Simulation summary

With DFT (PBEsol), we obtain for the band of the bend of CH bonded to two O (the lower in wavenumber of 2 such; one mode per cell) at the reacting site after the step O-HfCl3* + HCOOH → O-HfCl2(O2CH)* + HCl (earlier: HfCl4 binds at O-H and loses Cl as HCl) on hydroxylated (101) face of α-cristobalite SiO₂ with 4.9 OH nm⁻² present as single silanols (lateral cell size 1.6 nm²) (remark: such values missed their lab check in r2SCAN+rVV10; another conformer than in r2SCAN+rVV10; the product may have lower forms) a wave number (harmonic) of 1015 cm-1.